{"formula": "orthorhombic KBaP", "sg": "Pnma", "xc": "r2SCAN, of the electrons alone, at long wavelengths", "birefringence": 0.081, "refractive index": 2.321}
{"formula": "monoclinic LiAgZnS2", "sg": "P2/m", "xc": "r2SCAN, of the electrons alone, at long wavelengths", "birefringence": 0.165, "refractive index": 2.531}